First-principles data

r2SCAN on HSE06 geometries gives Zr on Al's site next to a vacancy of N in wurtzite AlN [P63mc] (charge +1, spin 1/2, about Cs symmetry, nucleus: Al with 3 N at 1.86 to 1.90 Å, 2.91 Å from the atom with the most spin) (remark: the isotropic part lacks core polarization) an isotropic hyperfine parameter a for ²⁷Al of 129 MHz and a ²⁷Al anisotropic hyperfine constant b (A∥ = a + 2b) of 15.2 MHz.

r2SCAN on HSE06 geometries predicts that a defect pair of a Ca dopant on an Al site and an Y dopant on an Al site (CaAl–YAl) in alpha-Al2O3 [R-3c, #167] (charge 0, spin 1/2, about C1 symmetry, nucleus: Al with 6 O at 1.84 to 1.98 Å, 1.98 Å from the atom with the most spin) (remark: the isotropic part lacks core polarization) has an isotropic hyperfine parameter a for ²⁷Al of -12.2 MHz and a ²⁷Al anisotropic hyperfine constant b (A∥ = a + 2b) of 1.41 MHz.